Calculated properties

Na<sub>3</sub>Mg<sub>2</sub>F<sub>7</sub> in I4/mmm, no. 139 was studied in r2SCAN+rVV10, where its energy of formation equals -3.40 eV per atom.
Within HSE, CaIn<sub>2</sub>O<sub>4</sub> in Fd-3m, no. 227 (remark: or more) is found to have a least vertical distance from the electrons' band to the next, near its edge, in HSE06 of 3 eV.
Within r²SCAN, Y3GaO6 in Cmc21 is found to have a net moment of 0.00 μB per atom.
Within r2SCAN+rVV10, Sb<sub>3</sub>Te<sub>2</sub>Se<sub>2</sub>(30-1) in C2/m, no. 12 is found to have a surface energy of 0.23 J/m².